HSE06 with spin-orbit coupling where it matters, at 300 K predicts that AsCaCdF in P4/nmm, #129 has a m*_DOS,h (HSE06) of 1.48 m0.

HSE06 with spin-orbit coupling where it matters, at 300 K gives Sr2Cd2SbAsF2 in Pmma (carriers: holes) a m*_DOS,h (HSE06) of 1.15 m0.